Computed values

| crystal | space group | system | theory | remark | EA [eV] |
|---|---|---|---|---|---|
| monoclinic ordered Sc$_{0.5}$Ga$_{0.5}$N | Cm, No. 8 | (010) facet, d$_{slab}$ = 6.7 Å | SG4 | - | 2.33 |
| tetragonal GaKPo$_2$ | I4/mcm, No. 140 | (101) facet, d$_{slab}$ = 11.0 Å | r²SCAN | - | 3.46 |
| Ga2Al3AsSb4 | Cm | (010) surface, 8.6 Å film | rMS-RPBEl | - | 3.90 |
| Ti2HgBr4 | C2/m | (010) surface, 8.6 Å film | MS0 | - | 3.77 |
| trigonal ordered Ga$_{0.75}$Al$_{0.25}$P$_{0.5}$Sb$_{0.5}$ | P3m1, No. 156 | (11$\bar{2}$0) facet, d$_{slab}$ = 8.2 Å | GGA-PBEsol | - | 3.89 |
| tetragonal MnSr$_2$O$_3$F | P4/nmm, No. 129 | (100) facet, d$_{slab}$ = 9.5 Å | HSE12s | not the ground state; doubtful | 2.36 |
| YGaSe2 | R-3m | (11-20) surface, 8.1 Å film | WC | - | 3.01 |
| orthorhombic Cd3SSeTe | No. 44 | (100)-oriented surface, 6.5 Å thick film | GGA-PBEsol | - | 4.11 |